Computed values

Calculations on an added chlorine atom in amorphous Ta₄N (in one cell, at the highest saddle of the easiest endless path, with nearby atoms Ta 2.30, Ta 2.30, Ta 2.41, Ta 2.51, Ta 2.79, Ta 2.80 Å away) with r2SCAN meta-GGA (remark: a learned potential made the glass; no mode is imaginary here, as the unstable one also moves the host) yield a lowest of the three normal-mode frequencies of chlorine in a rigid host of 131 cm^-1, a vibrational wavenumber of Cl in the frozen host (intermediate of three modes) of 275 cm^-1 and an ω_max of the three Cl vibrational modes in the frozen-host approximation of 476 cm^-1.